First-principles data

compound	symmetry	case	functional	result	expt.
LaRhS3	Pnma	element: Rh	r2SCAN+rVV10, harmonic	lowest Γ-point optical phonon frequency (r2SCAN, negative if imaginary) 58 cm^-1; highest q = 0 phonon frequency from the analytic part of the r2SCAN dynamical matrix 346 cm^-1; minimum r2SCAN phonon frequency at cell-doubling zone-boundary points (negative if imaginary) 35 cm^-1; largest imaginary phonon frequency (r2SCAN, given as negative, 0 if none) 0 cm^-1; highest phonon frequency calculated with r2SCAN 350 cm^-1; average phonon frequency ⟨ω⟩ calculated with r2SCAN 217 cm^-1	-
CePd2Ga3	P6/mmm	-	r2SCAN	bulk modulus K 112 GPa	-
Cd4ZnS5	Cmc21	carriers: holes	HSE06	smallest principal hole effective mass (HSE06) 1.03 m₀; HSE06 hole effective mass along the heaviest direction 1.45 m₀; assured DOS mass m_d* for holes from HSE06 1.29 m₀; p-type Fermi surface complexity factor calculated with the HSE06 hybrid functional 1.1; assured N_v*K* for holes (HSE06) 1.1; minimum same-k energy spacing between the topmost valence band and the next near the valence band maximum in HSE06 0.02 eV	-
sphalerite-type CdSe	-	-	r2SCAN+rVV10	calculated density 5.60 g/cc; cohesion energy 2.74 eV/atom	density 5.74 g/cm³ (zincblende, 300 K); CdSe (P63mc): cohesive energy 484 kJ/mol, or 2.51 eV per atom (heats of formation)
Cu2CoSiO5	C2/c	-	r2SCAN+U	calculated density 5.07 g/cc; ΔE vs. competing phases 207 meV/atom	-
BaLu2O4	Cmcm	-	r2SCAN	bulk modulus K 133 GPa	-
Ag2MgGeS4	I-4	-	AMSET without the carriers' screening of phonons (r2SCAN's bands fitted to HSE06's, with spin-orbit coupling)	relative contribution of polar optical phonons to electron scattering in the pure crystal at 600 K 89 %; n-type power factor anisotropy at 600 K (AMSET, best-axis peak over worst-axis value at the same doping) 1.0; (S²σ)_max along the best-performing axis (n-type, T = 600 K, AMSET) 4.1 μW/(cm K²); electron conductivity σ_n at 600 K (10¹⁹ electrons/cm³, AMSET) 83 S/cm; AMSET-calculated mobility at 600 K for an electron concentration of 10¹⁹ cm⁻³ 52 cm²/(V s)	-
Ag6TcF12	R-3	-	r2SCAN	calculated density 5.66 g/cc; ΔE vs. competing phases -5 meV/atom; cohesion energy 3.37 eV/atom; total DOS at the Fermi energy 0.40 per eV per atom	-